Simulation summary

[r2SCAN meta-GGA] indium interstitial in amorphous La2Si2O7, charge state q = +2, lowest-energy site per supercell, averaged over supercells (remark: this method missed its lab check; a learned potential made the glass): distance from In to its nearest atom = 2.12 Å
[GGA-PBEsol] cubic Ir [Fm-3m, No. 225], substitutional In (Ir site) at the 1/2⟨110⟩ dislocation of edge character, 1/2⟨110⟩(111) slip system, dislocation line along ⟨112⟩, one defect every 9.4 Å along the dislocation: distance from In to its nearest atom (in the bulk) = 2.75 Å, Löwdin charge of In (in the bulk) = -0.74 e
[r2SCAN meta-GGA] cubic InP [F-43m, No. 216], In on P's site at the In core of the 90° Shockley partial, Burgers vector 1/6⟨112⟩, line along ⟨110⟩, glide plane (111), core structure: glide set, with the double-period reconstruction, one defect per 16.7 Å of line: distance from In to its nearest atom (at the core, charge 0) = 2.71 Å, Löwdin charge of In (at the core, charge 0) = -0.30 e, distance of its best site from the core's centre (charge 0) = 0.3 Å, excess Voronoi volume of its best site in the clean core (charge 0) = 0.9 %
[r2SCAN meta-GGA] an extra In atom in amorphous Y2O3, charge +1, mean over cells' lowest sites (remark: this method missed its lab check; a learned potential made the glass): distance from In to its nearest atom = 2.15 Å
[r2SCAN meta-GGA] hexagonal SiC [P63mc, No. 186], indium on the silicon sublattice at the Si core of a vacancy-type Frank partial, 4H polytype, b = 1/4[0001], line direction ⟨11-20⟩, fault plane (0001), lowest-energy core found, one defect every 12.3 Å along the line: distance from In to its nearest atom (in the bulk, charge -1) = 2.12 Å, Löwdin charge of In (in the bulk, charge -1) = 0.66 e